Computed values

- tetragonal Sr2Nb5O9(001) deposited on cubic NaBr(100), lattice match 2: r2SCAN+rVV10 shortest nearest-neighbour distance across the interface 2.67 Å, dipole potential step across the interface -0.254 eV
- cubic Si(111) deposited on cubic BAs(110): r2SCAN+rVV10 shortest nearest-neighbour distance across the interface 2.05 Å